When Al4PAs2Sb (Pmm2) is calculated with HSE06, the mean electron mass is 0.28 electron masses.
We ran HSE06 on BaZnAsH (P3m1) and found that its mean electron mass is 0.20 electron masses.
When Ag$_2$BiGaSe$_4$ (I$\bar{4}$, No. 82) is calculated with vdW-DF3-opt2, the mean electron mass is 0.39 electron masses.
We ran HSE06 on NaCuS (P6$_3$/mmc, No. 194) and found that its mean electron mass is 0.20 electron masses.
When RbCd$_3$ZnPAs$_2$ (Pmm2, No. 25) is calculated with r2SCAN, the mean electron mass is 0.21 electron masses.
When Be2Sn2PAs3 (C2) is calculated with mBJ, the mean electron mass is 0.34 electron masses.
We ran BEEF-vdW on Ag2CS3 (P21/m) and found that its mean electron mass is 0.48 electron masses.
When AuAlS$_2$ (R$\bar{3}$m, No. 166) is calculated with r2SCAN, the mean electron mass is 0.32 electron masses.